MS-PBEl gives intermetallic La₂GaSn (Amm2) (remark: doubtful: it includes the strain energy of another functional's geometry) a heat of formation of -0.8 eV per atom.
HSE06 predicts that intermetallic TaAg₂ (Cmcm) has a heat of formation of 0.5 eV per atom.
LDA predicts that intermetallic VWMoRu (F4̄3m) has a heat of formation of -0.1 eV per atom.
PBEsol gives intermetallic Sc₂ZrIn (P4/mmm) a heat of formation of -0.3 eV per atom.
rev-vdW-DF2 gives Ge₂PtS₂Te (P3m1) a heat of formation of -0.2 eV per atom.
PBEsol gives intermetallic NaCaBi (F4̄3m) a heat of formation of -0.7 eV per atom.
PET-OMat-S (machine-learned potential) predicts that Mn9Co2Pt (P-3m1) has a heat of formation of -0.1 eV per atom.
PET-OMat-S (machine-learned potential) gives the gold carbide Au₂C (P6₃/mmc) a heat of formation of 1.4 eV per atom.
HSE06 predicts that AlAs₄BIn₂ (Amm2) has a heat of formation of -0.1 eV per atom.
PBEsol predicts that AgAsLi₂S₄ (I4̄2m) has a heat of formation of -0.6 eV per atom.
SCAN gives the calcium bismuth niobium oxide Ca₂BiNbO₆ (R3̄) (remark: doubtful: it includes the strain energy of another functional's geometry) a heat of formation of -2.7 eV per atom.
AM05 gives intermetallic Cu₅Pd (R32) (remark: doubtful: it includes the strain energy of another functional's geometry) a heat of formation of 0.0 eV per atom.